Simulation summary

r2SCAN meta-GGA predicts that a (20-21) slab of Au2ZnGa2 (space group P63/mmc, #194) has a surface energy γ of 0.74 J/m².

r2SCAN meta-GGA gives a (001) slab of La8Ge5Te (space group I-4, #82) a surface energy γ of 0.89 J/m².

r²SCAN+rVV10 predicts that the (012) surface of MgSb2Se4 (space group Cmc21) (remark: may be polar) has a surface energy γ of 0.32 J/m².

r²SCAN+rVV10 gives a (101) slab of AgHg2GaSe4 (space group I-42m, #121) (remark: perhaps lowered by a distortion) a surface energy γ of 0.36 J/m².